Simulation summary

formula & space group & case & theory & result \\
\hline
(112̄0) C2 Ga2 Nb3 V1 surface & P3m1 & 7.7 Å thin film & HSE06 hybrid DFT & calculated band gap 0.0 eV \\
TaMoFe4 & F-43m & - & r2SCAN meta-GGA & density of states within about 0.4 eV of the Fermi level 0.764 states/eV per atom; spin polarisation near the Fermi level 9.94 %; largest spin moment on one atom 2.471 μB \\